DFT results

With DFT (PBEsol), we obtain for CuBaOH (space group P4/nmm) a near-Fermi-level density of states (DOS, window half-width ≈ 0.2 eV) of 0.095 states/eV per atom. Calculations on InB3N4 (space group Cm) with B3LYP yield a theoretical E_gap of 1.9 eV. With DFT (LDA), we obtain for AgH2OCl (space group Pmma) a shear modulus (VRH average) of 7.32 GPa, a VRH-averaged elastic modulus E of 20.92 GPa, a VRH Poisson's ratio of 0.429, a polycrystalline longitudinal sound velocity of 3.705 km/s and a polycrystalline transverse sound velocity of 1.305 km/s. With LMBJ, we obtain for P2-NaCoO2 (space group P63/mmc) (+3% shear strain between [1-100] and [0001]) (remark: doubtful) a hole effective mass (harmonic mean over directions) of 3.735 mₑ. With PET-OMat-S (machine-learned potential), we obtain for Y2Ag2Al3 (space group C2/m) a B_0 of 77 GPa. With r2SCAN+D3(BJ), we obtain for Hf2ZrSe4Te2 (space group Cm) a minimum first-shell distance around Te of 2.869 Å and a maximum first-shell bond length around tellurium of 2.900 Å. With hybrid DFT (HSE06), we obtain for Cs5AuCl4 (space group C2/m) a theoretical direct band gap of 4.099 eV. With hybrid DFT (HSE06), we obtain for Hf6InGaN (space group F-43m) a theoretical E_gap of 0.0 eV. Calculations on MnPt7 (space group I4/mmm) with SOGGA11 yield a near-Fermi-level density of states (DOS, window half-width ≈ 0.4 eV) of 1.117 states/eV per atom and a maximum spin magnetic moment on a single atom of 3.836 μ_B. With hybrid DFT (HSE06), we obtain for Na3TeF (space group Pm-3m) ((001)-plane biaxial strain: +1%) a CBM effective mass of 0.25 mₑ. With HSE06+D3, we obtain for xenon (space group Fmmm) a theoretical E_gap of 7.3 eV. Measurements on Xe (solid) find a band gap of 9.28 eV (Wannier exciton series limit, exciton absorption spectra). With DFT (PBEsol), we obtain for Rb3NaAu2Sb2 (space group Pm) (on the lattice of K3NaAu2Sb2) a theoretical E_gap of 0.8 eV. With DFT (r2SCAN), we obtain for RuPd3Ge2Si2 (space group P4mm) (remark: doubtful: it includes the strain energy of another functional's geometry) an E_form of -0.4 eV/atom. Calculations on FrKMnF5 (space group Pmmm) with hybrid DFT (HSE06) yield a V/N of 20 Å^3/atom. Calculations on La2YMn4Sn4 (space group Immm) (pressurized to 4 GPa) with SevenNet-0 (machine-learned potential) (remark: not the ground state) yield a V/N of 22 Å^3/atom. Calculations on YLuTa2N4O2 (space group Fmm2) with hybrid DFT (HSE06) yield a CBM effective mass of 0.43 mₑ. With PET-OMat-S (machine-learned potential), we obtain for Nb2CrMn3Ir6 (space group C2/m) a B_0 of 190 GPa. With DFT (PBEsol), we obtain for Ca2LuCo7P3 (space group I-4m2) a near-Fermi-level density of states (DOS, window half-width ≈ 0.4 eV) of 1.169 states/eV per atom, a spin polarization P close to the Fermi level of -22.57 % and a maximum spin magnetic moment on a single atom of 1.044 μ_B. With HISS, we obtain for C8H8N2O2 (space group C2/c) (pressurized to 1.5 GPa) a CBM effective mass of 1.46 mₑ. Calculations on WMo5N3 (space group P3m1) ((0001)-plane biaxial strain: +1%) with vdW-DF-C09 yield a near-Fermi-level density of states (DOS, window half-width ≈ 0.2 eV) of 0.576 states/eV per atom. Calculations on Rb2InBiI6 (space group R3) with DFT (LDA) yield a theoretical E_gap of 1.2 eV. With RPA@r2SCAN, we obtain for BSe (space group P63/mmc) an energy per atom referenced to the R-3m structure of 1282 meV per atom. Calculations on Ga3Se2S (space group P3m1) with rev-vdW-DF2 yield a V/N of 24 Å^3/atom. With MS-B86bl, we obtain for Hf2Ag5 (space group I4/mmm) a V/N of 19 Å^3/atom.